formula & space group & method & heat of formation [eV atom⁻¹] & experimental value \\
\hline
TiTaOs2 & Fm-3m & DFT-r2SCAN & -0.6 & - \\
Cd3ZnSe4 & P-43m & r2SCAN+rVV10 & -0.7 & - \\
Lu2GeC & P63/mmc & r2SCAN+rVV10 & -0.7 & - \\
CoCu & P4/mmm & DFT-r2SCAN & 0.1 & - \\
Al$_2$MgGeSb$_4$ & I$\bar{4}$ & r2SCAN+rVV10 & -0.2 & - \\
IrO2 & P42/mnm & DFT-PBEsol & -0.9 & formation enthalpy = -249.4 kJ/mol (tetragonal, 298 K) \\
Cd$_3$Si$_8$C$_8$ & P3m1 & DFT-r2SCAN & -0.2 & - \\
Zr$_5$Cu$_2$Te$_{12}$ & P$\bar{3}$m1 & DFT-PBEsol & -0.7 & - \\
VK$_3$Te$_2$S$_2$ & Fmm2 & r2SCAN+rVV10 & -1.1 & - \\
Hg$_2$P$_2$Se$_6$ & R$\bar{3}$ & HSE06+D3 & -0.2 & - \\
HgBa$_2$Ge$_2$ & Cmmm & DFT-r2SCAN & -0.6 & - \\
magnesium chlorite (Mg(ClO$_2$)$_2$) & Ccce & r2SCAN+rVV10 & -0.7 & - \\
CsSbS$_2$ & C2/c & r2SCAN+rVV10 & -0.9 & - \\
Sc2ON & Pmmn & DFT-r2SCAN & -2.8 & - \\
CuBaSi & P6$_3$/mmc & DFT-r2SCAN & -0.3 & - \\
KLi2As & Pmmn & DFT-HSE06 & -0.7 & - \\